First-principles data

Formula	Functional	Remark	Result
Pnna GeAsSe(001) on P-1 HfZrO4(001) [baddeleyite (001)]	r²SCAN+rVV10 with HSE06 band edges	-	VBO (GeAsSe relative to HfZrO4) 1.41 eV; CBO (GeAsSe relative to HfZrO4) -1.68 eV
Nb2O5(100) grown on BeO(0001)B, fit 3	r²SCAN+rVV10 with HSE06 band edges	-	VBO (Nb2O5 relative to BeO) 0.567 eV; CBO (Nb2O5 relative to BeO) -4.92 eV
TiNiSn(110) grown on BaSnO3(100), fit 3	r²SCAN+rVV10 with HSE06 band edges	-	VBO (TiNiSn relative to BaSnO3) 2.70 eV; CBO (TiNiSn relative to BaSnO3) 0.712 eV
ZnO(10-10) grown on Na2HgO2(001)	r²SCAN+rVV10 with HSE06 band edges	-	VBO (ZnO relative to Na2HgO2) 0.162 eV; CBO (ZnO relative to Na2HgO2) -0.107 eV
CaZnF4(001) grown on Cu2ZnSnS4(100)	r²SCAN+rVV10 with HSE06 band edges	-	VBO (CaZnF4 relative to Cu2ZnSnS4) -4.75 eV; CBO (CaZnF4 relative to Cu2ZnSnS4) 1.74 eV
ThCu2P2(0001) grown on AgBr(111)	r²SCAN+rVV10 with HSE06 band edges	-	VBO (ThCu2P2 relative to AgBr) 1.00 eV; CBO (ThCu2P2 relative to AgBr) -0.590 eV
La2O2S(0001) grown on GaAs(111)B	r²SCAN+rVV10 with HSE06 band edges	-	VBO (La2O2S relative to GaAs) -1.80 eV; CBO (La2O2S relative to GaAs) 0.978 eV
ZrSe2(0001) grown on MgF2(110)	r²SCAN+rVV10 with HSE06 band edges	-	VBO (ZrSe2 relative to MgF2) 5.53 eV; CBO (ZrSe2 relative to MgF2) -3.25 eV
RbLaS2(10-14) grown on Ca4P2O(001)	r²SCAN+rVV10 with HSE06 band edges	-	VBO (RbLaS2 relative to Ca4P2O) -1.60 eV; CBO (RbLaS2 relative to Ca4P2O) -0.205 eV
HfS2(0001) grown on RbPrSe2(10-14)	r²SCAN+rVV10 with HSE06 band edges	4f levels left out	VBO (HfS2 relative to RbPrSe2) -1.26 eV; CBO (HfS2 relative to RbPrSe2) -1.93 eV
P-4m2 AlGaAs2(112) [zincblende (110)] on P21/c SrNb2O6(010)	r²SCAN+rVV10 with HSE06 band edges	-	VBO (AlGaAs2 relative to SrNb2O6) 3.58 eV; CBO (AlGaAs2 relative to SrNb2O6) 0.820 eV
Ag2O(110) grown on CaCN2(11-20)	r²SCAN+rVV10 with HSE06 band edges	-	VBO (Ag2O relative to CaCN2) 0.606 eV; CBO (Ag2O relative to CaCN2) -3.22 eV
Fd-3m Lu2Ti2O7(110) on Fm-3m ThO2(110)	r²SCAN+rVV10 with HSE06 band edges	-	VBO (Lu2Ti2O7 relative to ThO2) -0.127 eV; CBO (Lu2Ti2O7 relative to ThO2) -1.89 eV
KAs(001) grown on FeF2(110)	r²SCAN+rVV10 with HSE06 band edges	-	VBO (KAs relative to FeF2) 2.26 eV; CBO (KAs relative to FeF2) -0.101 eV
KI(110) grown on InP(110)	r²SCAN+rVV10 with HSE06 band edges	-	VBO (KI relative to InP) -1.87 eV; CBO (KI relative to InP) 1.46 eV
GaP(110) grown on SrTiN2(001), fit 2	r²SCAN+rVV10 with HSE06 band edges	-	VBO (GaP relative to SrTiN2) -1.26 eV; CBO (GaP relative to SrTiN2) -0.964 eV
hexagonal GaN(11-20) grown on InGaN2(010) [wurtzite (10-10)]	r²SCAN+rVV10 with HSE06 band edges	-	VBO (GaN relative to InGaN2) -0.258 eV; CBO (GaN relative to InGaN2) 1.35 eV
GeSb2Te4(0001) grown on SrS2(100)	r²SCAN+rVV10 with HSE06 band edges	-	VBO (GeSb2Te4 relative to SrS2) 0.414 eV; CBO (GeSb2Te4 relative to SrS2) -1.73 eV
hexagonal CdS(11-20) grown on ZnCN2(110)	r²SCAN+rVV10 with HSE06 band edges	-	VBO (CdS relative to ZnCN2) 0.634 eV; CBO (CdS relative to ZnCN2) -2.09 eV
Sr3Ti2O7(001) grown on CaF2(111)	r²SCAN+rVV10 with HSE06 band edges	-	VBO (Sr3Ti2O7 relative to CaF2) 4.05 eV; CBO (Sr3Ti2O7 relative to CaF2) -1.99 eV
KrF2(101) grown on rhombohedral Al2O3(01-12)	r²SCAN+rVV10 with HSE06 band edges	-	VBO (KrF2 relative to Al2O3) -0.716 eV; CBO (KrF2 relative to Al2O3) -4.27 eV
Bi2O2Se(112) grown on Ca3V2O8(100)	r²SCAN+rVV10 with HSE06 band edges	-	VBO (Bi2O2Se relative to Ca3V2O8) 1.95 eV; CBO (Bi2O2Se relative to Ca3V2O8) -2.10 eV
R-3m Ba3P2O8(0001) on R-3c LaAlO3(0001)	r²SCAN+rVV10 with HSE06 band edges	-	VBO (Ba3P2O8 relative to LaAlO3) 0.199 eV; CBO (Ba3P2O8 relative to LaAlO3) 2.01 eV
BaAgSb(0001) grown on HfSe2(0001)	r²SCAN+rVV10 with HSE06 band edges	-	VBO (BaAgSb relative to HfSe2) 1.36 eV; CBO (BaAgSb relative to HfSe2) 0.720 eV